Calculated properties

Crystal	System	Theory	Remark	Result
O_Ni in NiAl(110) (Al/Ni-terminated, site depth 4.2 Å)	optimized geometry has O off its nominal site	RPBE on rescaled rev-vdW-DF2 geometries	the same calculation in rev-vdW-DF2 missed its lab check on pure metals	formation energy of substitutional O from gaseous H2O, yielding H2 gas and ferromagnetic bulk Ni 1.70 eV
Si-terminated tetragonal MoSi2(112) surface with one Si atom at 0.5 Å depth replaced by F	optimized geometry has F off its nominal site	r²SCAN+rVV10 on rescaled rev-vdW-DF2 geometries	the same calculation in rev-vdW-DF2 missed its lab check on pure metals; metastable, as a structure with a displaced host atom lies lower	reaction energy for substituting F for Si, consuming HF(g) and yielding ½ H2(g) and Si(s) -0.24 eV; segregation energy relative to the equivalent site 4.4 Å below the surface (negative if this site is favored) -3.71 eV
N_Ir in the first atomic plane of stepped Ir(211)	optimized geometry has N off its nominal site	BEEF-vdW on rescaled rev-vdW-DF2 geometries	the same calculation in rev-vdW-DF2 missed its lab check on pure metals	ΔE_sub (N from NH3(g) − 3/2 H2(g), Ir to Ir(s)) 1.04 eV; segregation energy relative to the equivalent site 4.6 Å below the surface (negative if this site is favored) -3.51 eV
one N atom filling a single Si vacancy in the uppermost plane of the Ni/Si-terminated NiSi (010) facet	indexed with b < a < c, N off-site after relaxation	rev-vdW-DF2	this method missed its lab check on pure metals; a host atom moved far off its site; metastable, as a structure with a displaced host atom lies lower	ΔE_sub (N from NH3(g) − 3/2 H2(g), Si to Si(s)) 2.06 eV; segregation energy relative to the equivalent site 5.0 Å below the surface (negative if this site is favored) -1.66 eV
single silver atom substituted into the molybdenum lattice 2.1 Å beneath the (110) face	-	r²SCAN+rVV10 on rescaled rev-vdW-DF2 geometries	the same calculation in rev-vdW-DF2 missed its lab check on pure metals	Ag_Mo defect formation energy with chemical potentials from solid Ag and solid Mo 2.09 eV; segregation energy relative to the equivalent site 4.4 Å below the surface (negative if this site is favored) 0.09 eV
Si-terminated CoSi2(111) surface with one Si atom at 1.5 Å depth replaced by Mg	-	RPBE on rescaled rev-vdW-DF2 geometries	the same calculation in rev-vdW-DF2 missed its lab check on pure metals; the thin clean slab is slightly more stable with its upper planes slid; metastable, as the impurity lies lower away from the site	Mg_Si defect formation energy with chemical potentials from solid Mg and solid Si 1.41 eV; segregation energy relative to the equivalent site 6.1 Å below the surface (negative if this site is favored) 0.18 eV
Ir at an Ru site in a-Ru37Ta37N26	average over sites	PBEsol on r²SCAN geometries	not checked against measurements; a learned potential made the glass; only 2 sites gave a value	E_sub (vs. bulk Ir and bulk Ru) -0.39 eV
P_Ir in IrAl(110) (Al/Ir-terminated, site depth 0.3 Å)	optimized geometry has P off its nominal site	r²SCAN+rVV10 on rescaled rev-vdW-DF2 geometries	the same calculation in rev-vdW-DF2 missed its lab check on pure metals	ΔE_sub (P from PH3(g) − 3/2 H2(g), Ir to Ir(s)) 0.94 eV; segregation energy relative to the equivalent site 4.4 Å below the surface (negative if this site is favored) -2.61 eV
Cl substituting for one Ta atom at a depth of 3.3 Å in Si-terminated TaSi2(10-12)	optimized geometry has Cl off its nominal site	BEEF-vdW on rescaled rev-vdW-DF2 geometries	the same calculation in rev-vdW-DF2 missed its lab check on pure metals; a host atom moved far off its site; metastable, as a structure with a displaced host atom lies over 1 eV lower	reaction energy for substituting Cl for Ta, consuming HCl(g) and yielding ½ H2(g) and Ta(s) 5.53 eV; segregation energy relative to the equivalent site 4.2 Å below the surface (negative if this site is favored) -0.40 eV
O in place of one Si atom 3.4 Å below the Si/Ti-terminated TiSi(210) surface	axes b < c < a, O relaxes off the site	r²SCAN+rVV10 on rescaled rev-vdW-DF2 geometries	the same calculation in rev-vdW-DF2 missed its lab check on pure metals	formation energy of substitutional O on the Si site relative to H2O(g) − H2(g) and Si(s) 0.21 eV; segregation energy relative to the equivalent site 5.0 Å below the surface (negative if this site is favored) -0.38 eV
substitutional As at the Al site 2.5 Å below the Al/Sc-terminated Al3Sc(111) surface	-	RPBE on rescaled rev-vdW-DF2 geometries	the same calculation in rev-vdW-DF2 missed its lab check on pure metals	ΔE_sub (As from AsH3(g) − 3/2 H2(g), Al to Al(s)) -0.58 eV; segregation energy relative to the equivalent site 4.9 Å below the surface (negative if this site is favored) -0.25 eV
substitutional Ag at the Co site 3.0 Å below the Co/Si-terminated CoSi(100) surface	-	RPBE on rescaled rev-vdW-DF2 geometries	the same calculation in rev-vdW-DF2 missed its lab check on pure metals; the clean slab may be magnetic	E_f(Ag_Co) vs. solid Ag and FM bulk Co 2.64 eV